Computed values

## Sr4MgS5 (space group I4/mmm)
hybrid DFT (HSE06) results
enthalpy of formation: -2.07 eV atom⁻¹

## Fe2Pt2PdNi2 (space group C2/m), +0.5% uniaxial strain along [001]
DFT-PBEsol results
net magnetic moment μ: 1.15 μB/atom